Computed values

According to optB88-vdW//r²SCAN+rVV10, the reaction Ta(NMe2)5 → Ta(NMe2)4* + NMe2* (Ta(NMe2)5 = pentakis(dimethylamido)tantalum) at a full inhibitor layer of butanethiol (bound by BuSH → C4H9S* + ½ H2; 6.1 per nm²) on clean W(110) (slab cell with a surface area of 1.48 nm²) (remark: not checked against measurements; a surface atom is drawn up, over an unknown barrier; from a constrained structure, not a true saddle; its electronic state is in doubt) has an apparent activation energy relative to the separated reactants of 9.89 eV, a ΔE‡ (from the adsorbed state) of 10.64 eV and a transition-state destabilization by the inhibitor (positive if raised), inhibited minus uninhibited surface at their respective best sites of 11.84 eV.
According to optB88-vdW//r²SCAN+rVV10, the reaction [C7H7N]H* + Ru(EtCp)2 → [C7H7N]Ru(EtCp)* + EtCpH (Ru(EtCp)2 = bis(ethylcyclopentadienyl)ruthenium) at a full inhibitor layer of p-toluidine (bound by toluidine → C7H8N* + ½ H2; 1.9 per nm²) on clean Ru(0001) (slab cell with a surface area of 1.57 nm²) (remark: not checked against measurements) has an apparent activation energy relative to the separated reactants of 1.77 eV, a ΔE‡ (from the adsorbed state) of 2.79 eV, a reaction energy from the separated reactants to the adsorbed products of 1.65 eV and a reaction energy from the separated reactants to the separated products of 1.54 eV.
At the rev-vdW-DF2//r²SCAN+rVV10 level, the reaction [C6H6N]* + Ru(acac)2(CO)2 → [C6H6N]Ru(acac)2(CO)* + CO (Ru(acac)2(CO)2 = bis(acetylacetonato)dicarbonylruthenium) at a full inhibitor layer of aniline (bound by aniline → C6H6N* + ½ H2; 4.5 per nm²), less one molecule per cell, on bare TiN(100) (1.78 nm² cell) (remark: not checked against measurements) shows an apparent activation energy relative to the separated reactants of 2.30 eV, a ΔE‡ (from the adsorbed state) of 2.94 eV, a reaction energy from the separated reactants to the adsorbed products of 1.71 eV and a reaction energy from the separated reactants to the separated products of 1.73 eV.
According to HSE06-D3(BJ)//r²SCAN+rVV10, the reaction HfCl4 → HfCl3* + Cl* at a full inhibitor layer of FC6H4NH2 (bound by FC6H4NH2 + OH* → C6H5NF* + H2O; 3.3 per nm²), less one molecule per cell, on a-HfO2 slab with 6.7 surface OH per nm² (slab cell with a surface area of 1.19 nm²) (remark: not checked against measurements; one patch of a glass that a learned potential made) has an apparent activation energy relative to the separated reactants of -1.90 eV, a ΔE‡ (from the adsorbed state) of 1.13 eV, a transition-state destabilization by the inhibitor (positive if raised), inhibited minus uninhibited surface at their respective best sites of 0.47 eV and a reaction energy from the separated reactants to the adsorbed products of -2.26 eV.
At the r²SCAN+rVV10 level, the reaction [C4H9S]* + Si(OH)(OtBu)3 → OH* + [C4H9S]Si(OtBu)3 (Si(OH)(OtBu)3 = tris(tert-butoxy)(hydroxy)silane) at a full inhibitor layer of butanethiol (bound by BuSH → C4H9S* + ½ H2; 6.1 per nm²), less one molecule per cell, on bare Cu(111) (1.48 nm² cell) (remark: not checked against measurements; a surface atom is drawn up, over an unknown barrier; an inhibitor lifts off the surface, over an unknown barrier; from a constrained structure, not a true saddle) shows an apparent activation energy relative to the separated reactants of 3.51 eV and a ΔE‡ (from the adsorbed state) of 4.14 eV.